Formula  Symmetry  System  Theory  Remark  Result  measured
cadmium mercury zinc sulfide CdHg$_{2}$Zn$_{2}$S$_{5}$  No. 160  -  DFT-PBEsol  without LO-TO splitting  ω$_{max}$(Γ) 332 1/cm  -
yttrium platinum silicide Y$_{2}$PtSi$_{3}$  No. 191  Hf on the Y site ($\mathrm{Hf_{Y}}$) (next to 12 Si), 1/8 substitution  SCAN  -  density of states within about 0.4 eV of the Fermi energy 0.282 states/eV per atom  -
rubidium chloride RbCl$_{2}$  No. 139  -  DFT-HSE06  -  V/N 38.7 Å3/atom  -
niobium cobalt silicide NbCoSi  No. 62  -  r²SCAN+rVV10  -  density of states within about 0.4 eV of the Fermi energy 0.452 states/eV per atom  -
Zr6TiBi2  P-62m  Hf substituting for Zr (14-fold site), 8.33% Hf  DFT-PBEsol  -  density of states within about 0.4 eV of the Fermi energy 0.809 states/eV per atom  -
Y$_{2}$Fe$_{3}$Al intermetallic  No. 194  (10$\bar{1}$0) face, 13.4 Å thick  DFT (LDA)  -  work function 2.50 eV  -
BaCaZn intermetallic  No. 107  (110) face, 13.6 Å thick  vdW-DF3-opt2  -  density of states within about 0.2 eV of the Fermi energy 1.031 states/eV per atom  -
Sc3Zn2In  P4/mmm  (101) surface, 9.5 Å film  DFT-HSE06  -  work function 3.65 eV  -
orthorhombic perovskite BaTiO$_{3}$  -  Rb on the Ba site ($\mathrm{Rb_{Ba}}$), 1/8 substitution  TM  doubtful  total spin moment m$_{s}$ of the cell 0.326 Bohr magnetons; maximum spin magnetic moment on a single atom 0.021 Bohr magnetons  -
Zr2PdSi2  Immm  (100) surface, 5.7 Å film  HISS  -  work function 3.84 eV  -
Nb$_{7}$V intermetallic  No. 139  -  DFT-HSE06  -  density of states within about 0.4 eV of the Fermi energy 1.232 states/eV per atom  -
lithium iridium silicide Li$_{2}$IrSi$_{3}$  No. 194  (10$\bar{1}$0) face, 12.9 Å thick  r²SCAN+SOC  -  theoretical bandgap 0.00 eV  bulk Li2IrSi3 (phase not stated): band gap = 0 eV (a metal, no gap)
tantalum vanadium nitride Ta$_{4}$VN$_{5}$  No. 187  neutral missing vanadium atom ($\mathrm{Va_{V}}$), calculated in a cell of 40 atoms  HISS  -  total spin moment m$_{s}$ of the cell 1.889 Bohr magnetons; maximum spin magnetic moment on a single atom 0.806 Bohr magnetons  -
beryllium zinc sulfide BeZnS$_{2}$  No. 31  -  sX-LDA  -  V/N 16.6 Å3/atom  -
TiMo$_{2}$S$_{5}$Se  No. 8  two-dimensional crystal, 2L  HSE06+D3(BJ)  -  theoretical bandgap 0.46 eV  -
Pd2Si  P4/nmm  (100) surface, 7.4 Å film  DFT-PBEsol  -  surface energy 1.51 J m⁻²  -
Zn$_{2}$GeTe$_{4}$  No. 5  -  DFT-r2SCAN  -  theoretical bandgap 0.65 eV  -
yttrium rhodium boride YRh$_{3}$B$_{2}$  No. 191  C on the B site ($\mathrm{C_{B}}$), 1/12 substitution  DFT-HSE06  -  density of states within about 0.4 eV of the Fermi energy 0.298 states/eV per atom  -
hafnium zinc carbide Hf$_{2}$ZnC  No. 166  -  DFT-PBEsol  -  V/N 15.7 Å3/atom  -
BaSc2As2  I4/mmm  (101) surface, 4.2 Å film  vdW-DF-cx  -  density of states within about 0.2 eV of the Fermi energy 1.666 states/eV per atom  -
Mn$_{5}$FeCo$_{6}$ intermetallic  No. 65  (010) face, 11.9 Å thick  r²SCAN+rVV10  doubtful: it includes the strain energy of another functional's geometry  surface energy 2.74 J m⁻²  -
Co$_{3}$ZnGa$_{2}$ intermetallic  No. 123  -  DFT-r2SCAN  -  B$_{0}$ 196 GPa  -
stannite-type Zn$_{2}$CuGaSe$_{4}$  -  -  DFT-PBEsol  -  formation energy from the elements -0.56 eV atom⁻¹  -
strontium palladium silicide SrPd$_{4}$Si$_{4}$  -  thin film exposing the (100) face, around 8 Å in thickness, indices relative to the ordered structure's axes, outermost Pd exchanged for Pt  DFT-HSE06  -  theoretical bandgap 0.00 eV  -
magnesium mercury zinc sulfide MgHgZnS$_{3}$  No. 44  (010) face, 8.0 Å thick  SCAN  -  theoretical bandgap 1.86 eV  -
Na$_{2}$ZnSiSe$_{4}$  No. 82  (100) face, 13.3 Å thick  PET-MAD-S 1.6 (machine-learned potential)  -  surface energy 0.30 J m⁻²  -
cesium mercury gallium selenide CsHg$_{2}$GaSe$_{4}$  No. 23  (001) face, 4.6 Å thick  DFT-PBEsol  -  surface energy 0.14 J m⁻²  -
copper tin chloride Cu$_{2}$SnCl$_{6}$  No. 148  two-dimensional crystal, 2L  rVV10  -  orientationally averaged effective hole mass (harmonic average) 1.938 m0  -
rock salt SnAs  -  (110) face, 12.1 Å thick  DFT-r2SCAN  -  mean NN distance 2.753 Å; film thickness t from the outermost nuclear positions 10.15 Å; shortest interatomic distance d$_{min}$ 2.731 Å  -
Ge$_{5}$Si  No. 4  neutral missing Ge atom ($\mathrm{v_{Ge}}$) (site 4 of 5), calculated in a cell of 24 atoms  DFT-HSE06  -  theoretical highest occupied to lowest unoccupied eigenvalue gap 0.000 eV  -
gold chromium gallium sulfide AuCr$_{4}$GaS$_{8}$  No. 216  neutral missing S atom ($\mathrm{v_{S}}$) (next to 1 Au and 3 Cr), calculated in a cell of 28 atoms  WC  not the ground state; doubtful: the moment doesn't fit the electron count, so bands are partly filled on this k-mesh  theoretical highest occupied to lowest unoccupied eigenvalue gap 0.000 eV  -
FePtPdCu intermetallic  No. 119  Co on the Pd site ($\mathrm{Co_{Pd}}$), 1/8 substitution  DFT-PBEsol  -  substitution energy 0.44 eV  -